{"formula": "Ga₂Ir₃Ni₃", "sg": "No. 47", "xc": "r2SCAN", "resistivity times mean free path along worst axis [×10⁻¹⁶ Ω m²]": 42.4}
{"formula": "Sr3Pd8In", "sg": "R3m", "xc": "r2SCAN", "resistivity times mean free path along worst axis [×10⁻¹⁶ Ω m²]": 32.4}
{"formula": "SrFe2As2", "sg": "I4/mmm", "xc": "r2SCAN", "resistivity times mean free path along worst axis [×10⁻¹⁶ Ω m²]": 187}
{"formula": "PtIrFe₂", "sg": "No. 139", "xc": "r2SCAN", "resistivity times mean free path along worst axis [×10⁻¹⁶ Ω m²]": 17.7}
{"formula": "Zn₄Ti₃Mg", "sg": "No. 47", "xc": "r2SCAN", "resistivity times mean free path along worst axis [×10⁻¹⁶ Ω m²]": 68.7}
{"formula": "Zn₇Cu₄Sr₃", "sg": "No. 12", "xc": "r2SCAN", "resistivity times mean free path along worst axis [×10⁻¹⁶ Ω m²]": 20.2}
{"formula": "AuPt₂Mo", "sg": "No. 123", "xc": "r2SCAN", "resistivity times mean free path along worst axis [×10⁻¹⁶ Ω m²]": 11.5}
{"formula": "GaHf₂As₃", "sg": "No. 115", "xc": "r2SCAN", "resistivity times mean free path along worst axis [×10⁻¹⁶ Ω m²]": 58.5}
{"formula": "In₃PdSc₁₂", "sg": "No. 123", "xc": "r2SCAN", "resistivity times mean free path along worst axis [×10⁻¹⁶ Ω m²]": 32.6, "spin polarisation of current [%]": 1}
{"formula": "Ag₂NbHfGe₄", "sg": "No. 99", "xc": "r2SCAN", "resistivity times mean free path along worst axis [×10⁻¹⁶ Ω m²]": 52.4}
{"formula": "Y₄C₂BiSb", "sg": "No. 187", "xc": "r2SCAN", "resistivity times mean free path along worst axis [×10⁻¹⁶ Ω m²]": 327}
{"formula": "BiAm₂", "sg": "No. 139", "xc": "r2SCAN+rVV10", "resistivity times mean free path along worst axis [×10⁻¹⁶ Ω m²]": 115, "spin polarisation of current [%]": 8}
{"formula": "Ni5RuPt4", "sg": "P4/mmm", "xc": "r2SCAN", "resistivity times mean free path along worst axis [×10⁻¹⁶ Ω m²]": 13.4, "spin polarisation of current [%]": 17}
{"formula": "Au₇Ag₂Pd₂", "sg": "No. 71", "xc": "r2SCAN", "resistivity times mean free path along worst axis [×10⁻¹⁶ Ω m²]": 16.6}
{"formula": "NiRh2Pd2", "sg": "P-3m1", "xc": "r2SCAN", "resistivity times mean free path along worst axis [×10⁻¹⁶ Ω m²]": 13.3, "spin polarisation of current [%]": 10}
{"formula": "Pd₃Rh₃Hf₂", "sg": "No. 47", "xc": "r2SCAN", "resistivity times mean free path along worst axis [×10⁻¹⁶ Ω m²]": 14.6, "spin polarisation of current [%]": -19}